Calculated properties

When C in an interstitial position in monoclinic HfO<sub>2</sub> (net spin 0 μB at charge 0 and 1 μB at charge -1, in a metastable form at charge -1) is calculated with HISS (remark: a lower electronic state was found; one charge is never the lowest (negative U); the host also self-traps holes; such values missed their lab check), the free-to-bound emission linewidth at 0 K (hole capture in charge state -1) is 0.62 eV.